1. the reaction Al(C2H5)F2* → AlF2* + C2H5* on Al-terminated NiAl(100): RPBE//rev-vdW-DF2 activation barrier relative to the adsorbed reactant 0.68 eV, TS energy vs. gas-phase reactant -1.15 eV
2. hexagonal La2O3 (space group P-3m1), N on O's site next to Sr on La's site, charge +3, spin 1/2, on the O site with 4 La at a mean 2.39 Å, about C1 symmetry, nucleus: La with 7 O at 2.34 to 2.78 Å, 3.78 Å from the atom with the most spin, mean of 2 alike: PBEsol on HSE06 geometries local spin population from Voronoi analysis 0.007 electrons